formula, space group, case, functional, remark, result, lab value
BiSbTe3, -, "2D sheet, parallel-stacked bilayer with Te directly above non-interfacial Te", PBE+D3(BJ), doubtful, ionisation energy 4.8 eV, -
Mg2ZnCuO4, P-6m2, periodic 1/1 multilayer, r²SCAN, -, density of electronic states g(E) within roughly 0.4 eV on either side of the Fermi level 0.111 states/eV per atom; spin polarization ratio near the Fermi energy -91.70 %; maximum site-projected spin moment 0.623 Bohr magnetons, -
CoPd2Ni2, R3m, -, PET-OMat-S (machine-learned potential), -, enthalpy of formation 0.1 eV/atom, -
ScInAlN3, P3m1, -, PBEsol, -, average volume per atom 11 Å³ per atom, -
In2GaAlP4, Cm, -, PBE0, -, computed band gap 2.7 eV, "Al0.25Ga0.25In0.5P (alloy, F-43m): band gap 2.25 eV (disordered alloy, at direct-indirect crossover composition)"
Ga2Al2Se3S3, P1, 2 + 2 superlattice, WC, doubtful: it includes the strain energy of another functional's geometry, enthalpy of formation -0.8 eV/atom, -
Fe2Pt4CuNi, P4/mmm, 1 + 1 superlattice, PBE, not the ground state, net magnetic moment μ 1.1 μ_B/atom, -
SnTiSe4, I-4, -, r2SCAN+rVV10, -, effective mass of electrons 0.63 m_e, -
Ca2SrMgSi2, Pmc2_1, periodic 1/1 multilayer, PET-OMat-S+D3(BJ) (machine-learned potential), -, θ_D from the mean sound velocity 351.1 K, -
HfZr3C2N2, Cmmm, periodic 1/1 multilayer, LDA, -, density of electronic states g(E) within roughly 0.4 eV on either side of the Fermi level 0.256 states/eV per atom, -
TaCuS2, P6_3mc, -, PBE, -, computed band gap 0.0 eV, -
Cd2ZnHgS2Se2, P3m1, 3 + 3 superlattice, PBE, -, enthalpy of formation -0.5 eV/atom, -
InSbSe2Te, -, "2D sheet, parallel-stacked bilayer, Te on top of In", r²SCAN, doubtful, ionisation energy 5.9 eV, -
MgZnSe2, Pmc21, 1 + 1 superlattice, PET-OMat-S (machine-learned potential), -, average volume per atom 25 Å³ per atom, -
HCdOCl, P6_3mc, -, PBE, doubtful, hole eff. mass (directional harmonic avg.) 1.652 m_e, -
Sn2Ge2TeSSe2, Pm, periodic 1/1 multilayer, rev-vdW-DF2, -, hole eff. mass (directional harmonic avg.) 0.435 m_e, -